further N atom added to Ir(111) with an existing N coverage of 5.8 atoms nm⁻², in-plane cell area 1.03 nm² by rev-vdW-DF2 -> nearest surface Ir distance from adsorbate N 1.97 Å